{"formula": "cubic TiFeRhAl", "sg": "F-43m, No. 216", "case": "n-type carriers", "xc": "r2SCAN + spin-orbit coupling", "remark": "The undoped crystal's own electrons and holes change the coefficient by 10 μV/K or more up to 10¹⁸ per cm³ at 300 K, up to 10¹⁹ at 600 K and up to 10²⁰ at 900 K, and the second set's often at heavier doping and lower temperature too. Those values, of which some even have their sign reversed, hang on the gap, and on giving electrons and holes the same relaxation time. HSE06 gives these bands a gap of 1.28 eV", "absolute Seebeck coefficient S(T = 600 K) at doping level N = 1e+18 cm⁻³ [μV K⁻¹]": 42, "absolute Seebeck coefficient S(T = 600 K) at doping level N = 1e+19 cm⁻³ [μV K⁻¹]": -206, "absolute Seebeck coefficient S(T = 600 K) at doping level N = 1e+20 cm⁻³ [μV K⁻¹]": -353, "absolute Seebeck coefficient S(T = 600 K) at doping level N = 1e+21 cm⁻³ [μV K⁻¹]": -169}
{"formula": "monoclinic K2Au2P2Se6", "sg": "C2/m, No. 12", "xc": "r2SCAN + spin-orbit coupling", "remark": "The undoped crystal's own electrons and holes change the coefficient by 10 μV/K or more up to 10¹⁸ per cm³ at 900 K, and the second set's often at heavier doping and lower temperature too. Those values hang on the gap, and on giving electrons and holes the same relaxation time. r2SCAN usually makes a gap too narrow. HSE06 gives these bands a gap of 1.74 eV", "intrinsic thermopower at 600 K [μV K⁻¹]": -531, "intrinsic thermopower at 900 K [μV K⁻¹]": -387}
{"formula": "trigonal Ba2TiVS6", "sg": "P-3m1, No. 164", "xc": "r2SCAN", "remark": "has imaginary modes; may be too low, without LO-TO splitting", "phonon cut-off frequency ν_max [1/cm]": 395}
{"formula": "trigonal Zn2SeS", "sg": "P3m1, No. 156", "xc": "r2SCAN", "centre of the most intense infrared absorption band [1/cm]": 258, "highest infrared intensity among the vibrational modes [km/mol]": 375, "total IR intensity [km/mol]": 895, "largest ωLO among the polar modes [1/cm]": 334}